First-principles data

compound, system, theory, remark, ΔEB(O 1s) with respect to the pristine-film O average [eV]
a-InGaZnO4 obtained at a quenching rate of 3 K ps⁻¹, "O atom (neighbours Ga at 1.81 Å (which has 4 O), Ga at 1.89 Å (6 O), In at 2.22 Å (6 O); 2.7 Å from the defect) at interstitial H (charge -1; as H on metal; nearest metals Zn at 1.6 Å, Ga at 2.0 Å, Zn at 2.2 Å, Zn at 2.8 Å and Ga at 2.9 Å)", LAK ΔSCF on r2SCAN geometries, "not checked against measurements; a learned potential made the glass; usually not the lowest form at this charge; without the cell's charged background, about 0.2 eV higher per unit of positive charge", -0.22